Task: estimate the PET-OMat-S+D3(BJ) (machine-learned potential) result for GaIn7S4Se4 (space group P3m1) (+1.5% strain along the [0001] axis, no transverse cell relaxation).
Answer: total energy per atom referenced to zero strain 0.691 meV atom⁻¹ and axial stress under uniaxial loading (tensile positive) 0.515 GPa

Task: estimate the MACE-MPA-0 (machine-learned potential) result for AgSe3SrY (space group Cmcm) (under biaxial strain of +1.5% in the (100) plane).
Answer: total energy per atom referenced to zero strain 2.854 meV atom⁻¹ and average in-plane normal stress (+ tensile, − compressive) 1.143 GPa

Q: What does PET-OMat-S (machine-learned potential) give for Co5Ni3Pt2 (space group Amm2) (shear strain of +6.75% between the [010] and [001] directions)?
A: The total energy per atom referenced to zero strain is 15.65 meV atom⁻¹ and the shear component of the stress tensor is 6.154 GPa.

Q: What does MACE-MPA-0 (machine-learned potential) give for Hf2W2N3 (space group Imm2) (-3% biaxial strain in the (010) plane)?
A: The total energy per atom referenced to zero strain is 39.43 meV atom⁻¹ and the average in-plane normal stress (+ tensile, − compressive) is -19.24 GPa.

Task: estimate the MACE-MPA-0 (machine-learned potential) result for AgFeO4 (space group I-4) (under biaxial strain of -0.8% in the (100) plane).
Answer: total energy per atom referenced to zero strain 0.470 meV atom⁻¹ and average in-plane normal stress (+ tensile, − compressive) -0.594 GPa

Task: estimate the DFT-r2SCAN result for scheelite-type ScVO4 (space group I41/a) (-1% biaxial strain in the (001) plane).
Answer: total energy per atom referenced to zero strain 2.590 meV atom⁻¹ and average in-plane normal stress (+ tensile, − compressive) -3.687 GPa

Task: estimate the r2SCAN+D3(BJ) result for Mo3S4Te4W (space group P-6m2) (shear strain of +0.75% between the [11-20] and [1-100] directions).
Answer: total energy per atom referenced to zero strain 0.061 meV atom⁻¹ and shear component of the stress tensor 0.274 GPa

Task: estimate the DFT-HSE06 result for D019 AlTi3 (under biaxial strain of +0.5% in the (11-20) plane).
Answer: total energy per atom referenced to zero strain 0.632 meV atom⁻¹ and average in-plane normal stress (+ tensile, − compressive) 0.856 GPa

Q: What does DFT-HSE06 give for Al2Ga2S5Se (space group C2) (+1.5% biaxial strain in (001), no Poisson relaxation) (remark: doubtful: two programs disagree under PBEsol)?
A: The total energy per atom referenced to zero strain is 5.970 meV atom⁻¹.

Task: estimate the DFT-PBEsol result for C2Ge6Si7Sn (space group R3m) (under biaxial strain of +1.6% in the (0001) plane).
Answer: total energy per atom referenced to zero strain 5.740 meV atom⁻¹ and average in-plane normal stress (+ tensile, − compressive) 3.004 GPa

Q: What does TPSS give for BFe (space group Cmcm) (+1.5% uniaxial deformation along [010]) (remark: doubtful)?
A: The total energy per atom referenced to zero strain is 1.907 meV atom⁻¹ and the axial stress under uniaxial loading (tensile positive) is 5.418 GPa.

Task: estimate the vdW-DF-cx result for alpha-PbO (space group P4/nmm) (+2.25% shear strain between [100] and [001]).
Answer: total energy per atom referenced to zero strain 0.562 meV atom⁻¹ and shear component of the stress tensor 0.360 GPa

Task: estimate the DFT-r2SCAN result for Ruddlesden-Popper Ca3O7Ti2 (under biaxial strain of -0.75% in the (001) plane).
Answer: total energy per atom referenced to zero strain 1.385 meV atom⁻¹ and average in-plane normal stress (+ tensile, − compressive) -2.168 GPa

Task: estimate the PET-OMat-S (machine-learned potential) result for InN2STi4 (space group P-6m2) (under biaxial strain of -2.4% in the (11-20) plane).
Answer: total energy per atom referenced to zero strain 15.69 meV atom⁻¹ and average in-plane normal stress (+ tensile, − compressive) -8.018 GPa

Q: What does PET-OMAD-S (machine-learned potential) give for PtRu (space group P4/mmm) (shear strain of +3.38% between the [001] and [100] directions)?
A: The total energy per atom referenced to zero strain is 9.983 meV atom⁻¹ and the shear component of the stress tensor is 6.690 GPa.

Q: What does DFT-PBEsol give for Sr2Au10AlGa (space group P-4m2) (-2% uniaxial strain along [001]) (remark: doubtful)?
A: The total energy per atom referenced to zero strain is 3.942 meV atom⁻¹.

Task: estimate the PET-OMat-S (machine-learned potential) result for HfNbCGe (space group P-3m1) (-1.2% biaxial strain in the (11-20) plane).
Answer: total energy per atom referenced to zero strain 5.061 meV atom⁻¹ and average in-plane normal stress (+ tensile, − compressive) -4.492 GPa

Q: What does DFT-r2SCAN give for In3Rh4Sc (space group R-3m) (shear strain of +6.75% between the [1-100] and [0001] directions)?
A: The total energy per atom referenced to zero strain is 15.11 meV atom⁻¹ and the shear component of the stress tensor is 4.372 GPa.

Q: What does DFT-PBEsol give for corundum-type Mg4O9Ta2 (under biaxial strain of -0.75% in the (0001) plane)?
A: The total energy per atom referenced to zero strain is 1.486 meV atom⁻¹ and the average in-plane normal stress (+ tensile, − compressive) is -2.680 GPa.

Q: What does EAM (force field) give for Mo4W3 (space group Fmm2) (+1.6% uniaxial deformation along [001])?
A: The total energy per atom referenced to zero strain is 4.413 meV atom⁻¹ and the axial stress under uniaxial loading (tensile positive) is 5.617 GPa.

Q: What does MEAM (force field) give for TiAl2 (space group I41/amd) (+1% biaxial strain in the (001) plane)?
A: The total energy per atom referenced to zero strain is 2.072 meV atom⁻¹ and the average in-plane normal stress (+ tensile, − compressive) is 1.984 GPa.

Q: What does PET-MAD-S 1.6 (machine-learned potential) give for Bi2Se3 (space group P31c) (-1% biaxial strain in the (10-10) plane)?
A: The total energy per atom referenced to zero strain is 0.685 meV atom⁻¹ and the average in-plane normal stress (+ tensile, − compressive) is -0.393 GPa.

Task: estimate the rigid-ion Morse (force field) result for HP-clinoenstatite MgO3Si (shear strain of +5.4% between the [001] and [010] directions).
Answer: total energy per atom referenced to zero strain 7.014 meV atom⁻¹ and shear component of the stress tensor 3.732 GPa

Task: estimate the DFT-r2SCAN result for Ga5RuU (space group P4/mmm) (shear strain of +2.4% between the [110] and [001] directions) (remark: not the ground state; doubtful: the cells may be in different spin or electronic states, so their differences needn't come from the stated change).
Answer: total energy per atom referenced to zero strain -5.872 meV atom⁻¹